formula, system, method, remark, result
In-Ga-O in the amorphous phase (In:Ga at. ratio 1:2), "In atom (bonded to 5 O and 1 H; to 5 O without the defect; 1.91 Å from the defect) at interstitial H (charge -1; as H on metal; nearest metals Ga at 1.7 Å, In at 1.9 Å, Ga at 3.1 Å, Ga at 3.2 Å and In at 3.2 Å)", LAK on r2SCAN geometries, "such values missed their lab check, which had only other elements; a learned potential made the glass; usually not the lowest form at this charge; includes a lasting rearrangement of the glass", quadrupole coupling C_Q of ¹¹⁵In 132 MHz
In-Zn-O in the amorphous phase (In:Zn at. ratio 1:1), "In atom (bonded to 5 O and 1 H; to 6 O without the defect; 1.98 Å from the defect) at interstitial H (charge -1; as H on metal; nearest metals In at 1.9 Å, In at 2.0 Å, In at 2.6 Å, In at 3.2 Å and In at 3.5 Å)", r2SCAN, "such values missed their lab check, which had only other elements; a learned potential made the glass; usually not the lowest form at this charge", quadrupole coupling C_Q of ¹¹⁵In 236 MHz; field-gradient asymmetry η 0.70
In-Zn-O in the amorphous phase (In:Zn at. ratio 2:1), "In atom (bonded to 5 O; 3.66 Å from the defect) at an O vacancy (charge 0; the missing O was bonded to 3 In and 1 Zn; nearest metals In at 1.6 Å, In at 2.1 Å, In at 2.4 Å, Zn at 2.7 Å and In at 3.7 Å)", HSE06 on r2SCAN geometries, "such values missed their lab check, which had only other elements; a learned potential made the glass; it may ionize in a larger cell", quadrupole coupling C_Q of ¹¹⁵In 209 MHz
amorphous In2O3, "In atom (bonded to 6 O; 3.94 Å from the defect) at an O vacancy holding two H (charge +2; as one H on metal and a hydroxyl; the missing O was bonded to 4 In; nearest metals In at 2.1 Å, In at 2.1 Å, In at 2.4 Å, In at 2.6 Å and In at 3.5 Å)", HSE06 on r2SCAN geometries, "such values missed their lab check, which had only other elements; a learned potential made the glass", quadrupole coupling C_Q of ¹¹⁵In -124 MHz
In-Ga-O in the amorphous phase (In:Ga at. ratio 1:1), "In atom (bonded to 6 O; 3.38 Å from the defect) at an O vacancy holding two H (charge 0; as two H on metals; the missing O was bonded to 3 In and 1 Ga; nearest metals In at 1.9 Å, In at 2.1 Å, Ga at 2.4 Å, In at 2.5 Å and In at 3.9 Å)", HSE06 on r2SCAN geometries, "such values missed their lab check, which had only other elements; a learned potential made the glass", quadrupole coupling C_Q of ¹¹⁵In 113 MHz
amorphous In-Ga-Zn oxide (In:Ga:Zn = 3:1:1), "In atom (bonded to 6 O; 3.62 Å from the defect) at an O vacancy holding one H (charge -1; as H on metal; the missing O was bonded to 4 In; nearest metals In at 2.1 Å, In at 2.1 Å, In at 2.5 Å, In at 2.6 Å and In at 2.8 Å)", HSE06 on r2SCAN geometries, "such values missed their lab check, which had only other elements; a learned potential made the glass; it may ionize in a larger cell; metals trap two of the electrons, and in HSE06 such forms are almost never as stable as charge +1", quadrupole coupling C_Q of ¹¹⁵In -151 MHz
"amorphous mixed oxide of indium, gallium and zinc in the atomic proportions 5:1:3", "In atom (with a share of the trapped electrons; neighbours O at 2.13, 2.17, 2.31 and 2.51 Å; nearest metal In at 2.84 Å; 1.59 Å from the defect) at an O vacancy holding one H (charge -1; as H on metal; the missing O was bonded to 2 In and 2 Zn; nearest metals In at 1.6 Å, In at 2.0 Å, Zn at 2.1 Å, Zn at 3.2 Å and Zn at 3.5 Å)", r2SCAN, "such values missed their lab check, which had only other elements; a learned potential made the glass; metals trap two of the electrons, and in HSE06 such forms are almost never as stable as charge +1", quadrupole coupling C_Q of ¹¹⁵In 279 MHz; field-gradient asymmetry η 0.74
"amorphous mixed oxide of indium, gallium and zinc in the atomic proportions 10:1:1", "In atom (bonded to 5 O; 3.40 Å from the defect) at an O vacancy with one H 2.6 Å away (charge -1; as H on metal; the missing O was bonded to 3 In; the metals nearest to the vacant site are In at 1.9 Å, In at 2.2 Å, In at 2.3 Å, In at 2.9 Å and Zn at 3.2 Å)", r2SCAN, "such values missed their lab check, which had only other elements; a learned potential made the glass; it may ionize in a larger cell; metals trap two of the electrons, and in HSE06 such forms are almost never as stable as charge +1", quadrupole coupling C_Q of ¹¹⁵In 178 MHz; field-gradient asymmetry η 0.47
In-Ga-O in the amorphous phase (In:Ga at. ratio 2:1), "In atom (bonded to 6 O at 2.11 to 2.27 Å), no defects, quench #7", r2SCAN with semicore states, "such values missed their lab check, which had only other elements; a learned potential made the glass", quadrupole coupling C_Q of ¹¹⁵In -150 MHz
amorphous In-Ga-Zn oxide (In:Ga:Zn = 4:1:1), "In atom (bonded to 5 O at 2.04 to 2.43 Å), defect-free, quenched sample 6", LAK on r2SCAN geometries, "such values missed their lab check, which had only other elements; a learned potential made the glass", quadrupole coupling C_Q of ¹¹⁵In -294 MHz
"amorphous mixed oxide of indium, gallium and zinc in the atomic proportions 3:2:1", "In atom (bonded to 6 O; 3.81 Å from the defect) at an O vacancy (charge +2; the missing O was bonded to 4 In; nearest metals In at 2.2 Å, In at 2.4 Å, In at 2.5 Å, In at 2.5 Å and In at 3.0 Å)", HSE06 on r2SCAN geometries, "such values missed their lab check, which had only other elements; a learned potential made the glass; the sign means little, as η is near 1", quadrupole coupling C_Q of ¹¹⁵In 133 MHz
In-Zn-O in the amorphous phase (In:Zn at. ratio 1:2), "In atom (with a share of the trapped electrons; neighbours O at 2.21, 2.24, 2.31 and 2.33 Å; nearest metal In at 3.16 Å; 3.2 Å from the defect) at interstitial H (charge -1; as a hydroxyl; nearest metals Zn at 2.2 Å, Zn at 2.4 Å, Zn at 2.5 Å, Zn at 2.5 Å and Zn at 2.6 Å)", r2SCAN, "such values missed their lab check, which had only other elements; a learned potential made the glass; it may ionize in a larger cell; metals trap two of the electrons, and in HSE06 such forms are almost never as stable as charge +1; includes a lasting rearrangement of the glass", quadrupole coupling C_Q of ¹¹⁵In 147 MHz; field-gradient asymmetry η 0.64
amorphous In-Ga oxide (In:Ga = 1:5), "In atom (neighbours O at 2.04, 2.09, 2.13, 2.13 and 2.39 Å; nearest metal Ga at 3.12 Å; 2.67 Å from the defect) at an O vacancy (charge +2; the missing O was bonded to 1 In and 2 Ga; nearest metals Ga at 2.5 Å, In at 2.7 Å, In at 3.4 Å, Ga at 3.6 Å and Ga at 3.7 Å)", HSE06 on r2SCAN geometries, "such values missed their lab check, which had only other elements; a learned potential made the glass; includes a lasting rearrangement of the glass", quadrupole coupling C_Q of ¹¹⁵In -256 MHz; field-gradient asymmetry η 0.60
In-Ga-O in the amorphous phase (In:Ga at. ratio 3:1), "In atom (bonded to 6 O at 2.15 to 2.24 Å), no defects, quench #6", LAK on r2SCAN geometries, "such values missed their lab check, which had only other elements; a learned potential made the glass", quadrupole coupling C_Q of ¹¹⁵In 134 MHz
"amorphous mixed oxide of indium, gallium and zinc in the atomic proportions 2:3:1", "In atom (bonded to 6 O at 2.10 to 2.30 Å), no defects, quench #8", r2SCAN with semicore states, "such values missed their lab check, which had only other elements; a learned potential made the glass", quadrupole coupling C_Q of ¹¹⁵In -157 MHz
amorphous In-Ga-Zn oxide (In:Ga:Zn = 2:1:2), "In atom (bonded to 4 O; 3.48 Å from the defect) at interstitial H (charge -1; as H on metal; nearest metals Zn at 1.6 Å, Ga at 2.9 Å, In at 3.0 Å, Zn at 3.0 Å and In at 3.5 Å)", r2SCAN, "such values missed their lab check, which had only other elements; a learned potential made the glass; usually not the lowest form at this charge", quadrupole coupling C_Q of ¹¹⁵In 261 MHz; field-gradient asymmetry η 0.45
amorphous In-Zn oxide (In:Zn = 5:1), "In atom (bonded to 5 O; 2.68 Å from the defect) at interstitial H (charge -1; as a hydroxyl; nearest metals Zn at 2.5 Å, In at 2.7 Å, In at 2.9 Å, In at 2.9 Å and In at 3.1 Å)", r2SCAN, "such values missed their lab check, which had only other elements; a learned potential made the glass; it may ionize in a larger cell; metals trap two of the electrons, and in HSE06 such forms are almost never as stable as charge +1; includes a lasting rearrangement of the glass", quadrupole coupling C_Q of ¹¹⁵In 320 MHz; field-gradient asymmetry η 0.30
amorphous InGaZnO4, "In atom (neighbours O at 2.05, 2.06, 2.07 and 2.13 Å; nearest metal Ga at 3.17 Å; 2.19 Å from the defect) at an O vacancy (charge +2; the missing O was bonded to 3 In; nearest metals In at 2.1 Å, In at 2.2 Å, In at 2.4 Å, Ga at 3.2 Å and In at 3.3 Å)", r2SCAN, "such values missed their lab check, which had only other elements; a learned potential made the glass", quadrupole coupling C_Q of ¹¹⁵In -156 MHz; field-gradient asymmetry η 0.70
"amorphous mixed oxide of indium, gallium and zinc in the atomic proportions 2:1:3", "In atom (bonded to 6 O; 3.57 Å from the defect) at interstitial H (charge +1; as a hydroxyl; nearest metals In at 2.5 Å, In at 2.6 Å, Ga at 2.6 Å, Zn at 2.7 Å and In at 2.7 Å)", r2SCAN, "such values missed their lab check, which had only other elements; a learned potential made the glass", quadrupole coupling C_Q of ¹¹⁵In 229 MHz; field-gradient asymmetry η 0.32
amorphous In-Zn oxide (In:Zn = 1:3), "In atom (bonded to 5 O; 2.87 Å from the defect) at interstitial H (charge -1; as a hydroxyl; nearest metals Zn at 2.5 Å, Zn at 2.6 Å, Zn at 2.7 Å, Zn at 2.7 Å and In at 2.9 Å)", r2SCAN, "such values missed their lab check, which had only other elements; a learned potential made the glass; it may ionize in a larger cell; metals trap two of the electrons, and in HSE06 such forms are almost never as stable as charge +1; includes a lasting rearrangement of the glass", quadrupole coupling C_Q of ¹¹⁵In -154 MHz; field-gradient asymmetry η 0.27